Calculated properties

crystal; symmetry; system; functional; result
Al4Ga2PNAs4; C222; -; GGA-PBE; electron effective mass 0.07 m₀
GeSi9; Cm, No. 8; ε_[010] = +1%, uniaxial; HSE06@PBE; computed bandgap energy 1.01 eV
O4SiW; P4/mmm, No. 123; pressurized to 5 GPa; GGA-PBE; density of states within about 0.2 eV of the Fermi energy 0.537 states/eV per atom
HfO9Sr3Ti2; P4/mmm, No. 123; ε_biax = +1% in the (100) plane, all other strains zero; GGA-PBEsol; "directionally averaged hole effective mass (harmonic mean) 1.766 m₀; elastic strain energy 3.096 meV atom⁻¹; mean in-plane stress σ∥ (positive = tensile) 4.229 GPa"